Computed values

| formula | symmetry | theory | least direct gap by evGW0 [eV] | expt. |
|---|---|---|---|---|
| HgGa2O4 | #227 | evGW0 from r²SCAN | 2.63 | - |
| Si2H2S3 | #114 | evGW0 from r²SCAN | 5.53 | - |
| SbF3 | Ama2 | evGW0 from r²SCAN | 8.36 | - |
| chalcopyrite zinc silicon diarsenide | - | evGW0 from r²SCAN | 1.98 | smallest direct gap 2.12 eV (chalcopyrite, 300 K, A transition, pseudodirect material) |
| C4H6O3N2 | #19 | evGW0 from r²SCAN | 7.35 | - |
| K2PtTe2 | #71 | evGW0 from r²SCAN | 2.68 | - |
| dihydrogen pentasulfide | #15 | evGW0 from r²SCAN | 4.87 | - |
| CsK2Au3Sb2 | #166 | evGW0 from r²SCAN | 1.82 | - |